{"formula": "cubic diamond (carbon)", "case": "B in an interstitial position (B_i), defect charge of +1", "xc": "r2SCAN", "remark": "such values missed their lab check", "average initial-state C 1s core-level shift (CLS, binding-energy scale) from pristine bulk for 2 atoms in the shell 2.6 Å from the defect center, higher in value of the shell's 2 environments [eV]": 1.13, "initial-state chemical shift of the C 1s binding energy with respect to the defect-free host, averaged over 4 atoms located 3.1 Å from the center of the defect [eV]": 1.04}
{"formula": "4H-silicon carbide", "case": "N-N pair (N_i–N_C), 4H structure, charge state 0, at the carbon site coordinated by 4 silicon atoms at 1.88 to 1.90 Å", "xc": "r2SCAN", "remark": "such values missed their lab check", "average initial-state C 1s core-level shift (CLS, binding-energy scale) from pristine bulk for 2 atoms in the shell 3.0 Å from the defect center, lower in value of the shell's 2 environments [eV]": 0.03, "average initial-state C 1s core-level shift (CLS, binding-energy scale) from pristine bulk for 2 atoms in the shell 3.0 Å from the defect center, higher in value of the shell's 2 environments [eV]": 0.26, "initial-state ΔBE(C 1s) vs. defect-free crystal (single atom at r = 3.1 Å from defect center) [eV]": 0.33, "initial-state C 1s core-level shift (ΔBE) from the pristine host for one atom in the shell 3.2 Å from the defect center, 4th of the shell's 4 site classes in descending order of value [eV]": -0.33, "initial-state C 1s core-level binding-energy shift relative to the perfect crystal, averaged over 3 atoms 3.2 Å from the defect center (3rd highest value among 4 site types at that distance) [eV]": -0.22, "initial-state C 1s core-level shift (ΔBE) from pristine bulk for one atom in the shell 3.2 Å from the defect center, ranked 2nd of the shell's 4 site classes by decreasing value [eV]": -0.18}